We ran HSE on TaOCl3 (P42/mnm) and found that its calculated electronic band gap is 4.25 eV.